Computed values

## La2PtCuSn4 (Amm2)
r²SCAN results
real part of the dielectric function at 633 nm: -1.3
imaginary relative permittivity (2nk) at 633 nm: 20

## RbPtH2Cl8 (P-1)
r2SCAN+rVV10 results
net magnetization: 0.08 μ_B/atom

## La6RuIr2Br3 (C2/m)
r2SCAN+rVV10 results
wavelength of the dip in R(λ): 550 nm
minimum reflectance of the dip: 31 %

## TiCoRuGe (F-43m)
r²SCAN results
ε_2 at 3 eV excluding the intraband (Drude) term: 27
ε_2 at 5 eV excluding the intraband (Drude) term: 13